{"compound": "hexagonal B4 Sc1 Ti1", "space_group": "P6/mmm", "system": "superlattice with 2/2 periodicity", "method": "r2SCAN", "energy of formation [eV/atom]": -1.01}